Simulation summary

crystal  space group  functional  result
Ta3WN4  P-6m2, hexagonal  r2SCAN, with independent particles  optical constant k of the film at 193 nm 1.87; n (film, λ = 193 nm) 2.72; thickness for OD 3 at 193 nm 54 nm
HfTa4As5  I41md  r2SCAN, with independent particles  optical constant k of the film at 193 nm 2.67; n (film, λ = 193 nm) 2.32; thickness for OD 3 at 193 nm 39 nm
orthorhombic ZnGeN2  Pna21  r2SCAN with the gap of HSE06, with independent particles  optical constant k of the film at 193 nm 0.66; n (film, λ = 193 nm) 2.92
Y6IrO12  R-3, rhombohedral  r2SCAN with the gap of HSE06, with independent particles  optical constant k of the film at 193 nm 0.26; n (film, λ = 193 nm) 2.45